Pt31IrS32 (Immm) by DFT (r2SCAN) -> computed E_gap 0.44 eV
C40 tantalum disilicide (#181), (11-21) surface by DFT (r2SCAN) -> E_surf 2.10 J/m²
W2Si (#140) by r2SCAN, for its lowest face -> γ_s 2.57 J/m², work function 4.60 eV
BeHgSe2 (#115) by a fit to the RPA's screening (on r2SCAN's bands) -> inverse screening length 1.23 Å⁻¹
Ga2GeS (#122), (103) surface by r2SCAN+rVV10 -> E_surf 0.90 J/m²
Tl3Y5 (#193) by r2SCAN+rVV10 -> elongation of the equilibrium crystal shape 1, flatness of the equilibrium crystal shape 1.17, dominant facet family's share of the equilibrium crystal shape (ECS) area 22 %, weighted surface energy of the Wulff shape 1.219 J/m², E_form (5 nm NP) -0.213 eV atom⁻¹, equilibrium crystal shape (ECS) sphericity Ψ 0.98
samarium orthovanadate (#88), (001) surface by DFT (r2SCAN) -> E_surf 0.85 J/m²
Hf3NbFe8 (P3m1) by DFT (r2SCAN) -> density 10.37 g/cc, energy above the lowest-energy combination of other phases 13 meV atom⁻¹, cohesive energy E_c 5.42 eV atom⁻¹, DOS(E_F) 0.61 per eV per atom
BaPt4GaGe (Cmmm), (311) surface by r2SCAN+rVV10 -> E_surf 1.21 J/m²
Y5Si3N9 (#64) by hybrid DFT (HSE06) -> computed E_g (direct) 3.04 eV, computed fundamental gap including spin–orbit effects 3.02 eV
chalcopyrite magnesium silicon diphosphide by an optimally tuned hybrid (PBE-based) -> computed optimally tuned hybrid-functional separation between the lowest direct gap and the fundamental gap 0.00 eV, optimally tuned short-range exact-exchange fraction 25.4 %, spread Ω of the Wannier function used in the optimal tuning 2.95 Å²
Sn16In31NiSe16 (#3) by r2SCAN+rVV10 -> density 5.50 g/cc, energy above the lowest-energy combination of other phases 82 meV atom⁻¹, cohesive energy E_c 3.17 eV atom⁻¹, DOS(E_F) 0.00 per eV per atom